First-principles data

crystal & symmetry & functional & result \\
\hline
MgGaSn$_2$ & P4/mmm & r2SCAN & total DOS at the Fermi energy calculated with SOC 0.45 per eV per atom \\
Ag$_2$Sb$_3$Te$_3$Se$_2$ & I4/mmm & r²SCAN+rVV10 & bare Drude plasma energy 4.62 eV; lowest of the three principal unscreened plasma energies 0.93 eV; first (lowest) plasmon energy 4.68 eV; width of the transparent window on the high-energy side of the plasmon 0.00 eV; quasi-static Q$_{LSPR}$ (−ε$_1$/ε$_2$) at 633 nm 0.27; α$_s$ (opaque sample) 31 % \\
KBi$_2$Cl$_7$ & P$\bar{1}$ & r²SCAN+rVV10 & occupied Cl 3p band centre relative to the VBM -1.42 eV \\
CsLiCl$_2$F$_8$ & C2/m & r²SCAN shifted to the HSE06 gap & photon energy at which the direct absorption coefficient reaches 1 μm⁻¹ 5.35 eV; calculated energy difference ΔE (absorption onset minus band gap) 0.11 eV; photon energy at which the direct absorption coefficient reaches 10 μm⁻¹ 6.08 eV; direct absorption coefficient at 589 nm 0.00 per μm; η$_{max}$ of an ideal 0.5 μm thick solar cell (direct transitions only) 0.0 % \\
Rb$_3$Ce(AsO$_4$)$_2$ & P$\bar{3}$m1 & r²SCAN+U & total magnetic moment per atom 0.07 Bohr magnetons per atom \\
CrFeCo$_2$ & P4/mmm & r2SCAN & magnetic moment at the Cr site -2.96 Bohr magnetons; magnetic moment at the Fe site 2.70 Bohr magnetons; magnetic moment at the Co site 1.33 Bohr magnetons \\
ZrGa$_6$Al & Cmmm & r2SCAN & n(Al 3p) per atom summed over filled states 1.9; Al 3p-band center vs. E$_F$ (occupied states) -4.33 eV \\
monoclinic EuPO$_4$ & - & r2SCAN & N$_V$ (300 K) 3.4e+20 cm^-3; energy offset ΔE to the next same-spin valence band 0.00 eV; energy distance to the opposite-spin VBM 0.18 eV \\
YMnAl & Imma & r2SCAN & shear modulus G 51.8 GPa; Young's modulus 125 GPa; Poisson coefficient 0.20; density ρ 4.69 g/cm^3; bulk modulus of elasticity 69.8 GPa; universal anisotropic index 0.02 \\
Ac$_2$RhSi$_3$ & Fmmm & r2SCAN & electronic density of states at the Fermi level N(E$_F$) 0.28 per eV per atom \\
MnSO$_4$ & Pnma & r²SCAN+U & unsigned quadrupole coupling constant (QCC) of S 1.54 MHz; highest S NQR frequency 0.780 MHz \\
CrPd$_6$Bi & P4/mmm & r2SCAN & elastic constant C$_{11}$ 197 GPa; elastic constant C$_{12}$ 136 GPa; elastic constant C$_{13}$ 133 GPa; elastic constant C$_{33}$ 192 GPa; elastic constant C$_{44}$ 62.5 GPa; elastic constant C$_{66}$ 61.3 GPa \\
hexagonal antiperovskite Ba$_3$SbN & - & r²SCAN+rVV10 & n(Ba 5p) per atom summed over filled states 6.0; occupied Ba 5p band centre relative to the VBM -13.20 eV; n(Sb 5s) per atom summed over filled states 1.8; occupied Sb 5s band centre relative to the VBM -7.91 eV; n(Sb 5p) per atom summed over filled states 4.8; occupied Sb 5p band centre relative to the VBM -1.12 eV \\
La$_8$CoPd$_2$ & C2/m & r2SCAN & log-log slope of magnetic moment versus volume 1.62; bulk modulus of elasticity 29.4 GPa \\
Y$_7$FeCl$_{12}$ & R$\bar{3}$ & r²SCAN+rVV10 shifted to the HSE06 gap & refractive index n (λ → ∞) 2.72; optical dielectric constant 7.42; refractive index at 589 nm 2.54; long-wavelength birefringence 0.456; birefringence at 589 nm 0.273; photon energy at which the direct absorption coefficient reaches 1 μm⁻¹ 0.57 eV \\
BaBi$_2$Te$_4$ & Cmcm & r²SCAN+rVV10 & cell volume per atom 37.1 Å³/atom \\
elpasolite Cs$_2$KCeF$_6$ & - & r²SCAN+U & E_above_hull 12 meV atom⁻¹; density ρ 4.12 g/cm^3 \\
KLiTiN$_2$ & C2/m & r2SCAN & cell volume per atom 14.6 Å³/atom \\
Ru2P & Pnma & r2SCAN & elastic constant C$_{44}$ 74.6 GPa; elastic constant C$_{55}$ 24.3 GPa; elastic constant C$_{66}$ 157 GPa \\
Zr10Sn7 & P-31m & r2SCAN & interband imaginary permittivity ε″ at 3 eV 13; interband imaginary permittivity ε″ at 5 eV 11 \\
CsK$_2$AgO & P4/mmm & r²SCAN+rVV10 shifted to the HSE06 gap & refractive index n (λ → ∞) 2.15; optical dielectric constant 4.61; refractive index at 589 nm 2.36; long-wavelength birefringence 0.038; birefringence at 589 nm 0.102; photon energy at which the direct absorption coefficient reaches 1 μm⁻¹ 1.39 eV \\
Cr$_3$Rh$_{13}$ & Amm2 & r2SCAN & Bader partial charge averaged over Cr sites 0.95 e; Bader partial charge averaged over Rh sites -0.22 e \\
LaY$_2$Rh$_2$ & Cmcm & r2SCAN & formation energy from the elements -0.68 eV/atom \\
Ag$_3$NbTe$_4$ & P$\bar{4}$3m & r²SCAN+rVV10 shifted to the HSE06 gap & direct absorption coefficient at 589 nm 0.14 per μm; η$_{max}$ of an ideal 0.5 μm thick solar cell (direct transitions only) 13.0 % \\